First-principles data

crystal  space group  theory  theoretical electronic band gap [eV]
Cs$_{2}$LuAuI$_{6}$  Fm$\bar{3}$m  HSE06  1.83